Simulation summary

N dangling bond plus added H (two Si back-bonds) near the Si₃N₄/GaN polar-face interfaces, interface 2 between GaN (N face, (000-1)) and amorphous Si₃N₄, 3.4 Å into the Si₃N₄ by hybrid DFT (HSE06) (remark: one site in one model; shallow levels aren't counted; a lower structure may be missing; a form with H as a separate proton is probably lower) → charge state stable throughout the band gap of GaN 0.00 e